Computed values

compound, symmetry, theory, formation energy [eV per atom]
Ti2TaBi, P4/mmm, r²SCAN, -0.12
Cs2 F1 Rb1 Te1, P4/mmm, GGA-PBEsol, -1.69